First-principles data

Bi3 S4 Sb3 Te5 in P1, 2D slab, 1 layer by HSE06+D3 (remark: doubtful) → conduction band minimum below the vacuum level 4.2 eV
CdHg3Se3Te in R3m, neutral Te-on-Cd antisite, 32-atom cell by LDA → calculated ε(lowest unoccupied) − ε(highest occupied) 0.000 eV
C2 Ga1 Nb4 P1(11-20) in P-6m2, 8.0 Å film by PBEsol → mean density of states in a window of roughly ±0.2 eV centred on EF 0.646 states/eV per atom
hcp Ag in P63/mmc, (10-11) surface, 4.4 Å film by HSE06 → work function Φ 4.4 eV; vs experiment: Ag (phase not stated): work function 4.64 eV (one particular crystal face)
Te1 Zn1 in Pmmn, substitutional indium impurity at the zinc site (site 1 of 2), 1 in 12 by HSE06 (remark: doubtful) → M_tot per cell 0.000 μB, max. atomic spin moment ms 0.000 μB
As1 In4 N1 P2 in Cm by PET-MAD-S 1.6 (machine-learned potential) → ΔHf -0.2 eV/atom
HfZrCTe in P-3m1, (11-20) surface, 8.7 Å film by r2SCAN → work function Φ 4.0 eV
As1 Ba2 Ge1 Pt6 in R-3m by r2SCAN → mean density of states in a window of roughly ±0.4 eV centred on EF 0.367 states/eV per atom
Sc4NiCu3 in P4/mmm, neutral Sc vacancy (8-fold site), 32-atom cell by r2SCAN+rVV10 → mean density of states in a window of roughly ±0.4 eV centred on EF 0.704 states/eV per atom
Fe2 Mn1 Ni1 in I4/mmm by PET-OMat-S (machine-learned potential) → lowest zone-center optical phonon frequency (negative if imaginary) 193.7 cm^-1
Ba3SrNb2O9 in P-3m1, Sc substituting for Nb, 1 in 4 by r2SCAN → M_tot per cell 2 μB, max. atomic spin moment ms 0.551 μB
Au4 Mg1 Y1 Zn2 in R-3m, substitutional lutetium impurity at the yttrium site, 1 in 4 by PET-OMAD-S (machine-learned potential) → energy of substitution 0.4 eV